Pb5S2Se2Te (#107) (I4mm order with 20% unlike pairs) was studied in DFT (PBEsol), where its E_rel (reference: I4mm ordering, 60% unlike pairs) equals -0.475 meV per atom.